First-principles data

ferroelectric orthorhombic HfO2, Mg_Hf-Ta_Hf associate, charge -2, spin 1/2, about C1 symmetry, nucleus: Ta with 7 O at 1.94 to 2.40 Å, part of the defect and with the most spin; PBEsol on HSE06 geometries (remark: transition-metal guests' couplings missed their lab check; the electron may be partly the host's own; the orbital term is left out, and may be large; the isotropic part lacks core polarization); dipolar hyperfine coupling constant of ¹⁸¹Ta (T in A∥ = a_iso + 2T): -65.6 MHz
m-ZrO2, Sr_Zr-Ta_Zr associate, charge -2, spin 1/2, about C1 symmetry, nucleus: Ta with 7 O at 1.95 to 2.27 Å, part of the defect and with the most spin; PBEsol on HSE06 geometries (remark: transition-metal guests' couplings missed their lab check; the orbital term is left out, and may be large; the isotropic part lacks core polarization); dipolar hyperfine coupling constant of ¹⁸¹Ta (T in A∥ = a_iso + 2T): -51.4 MHz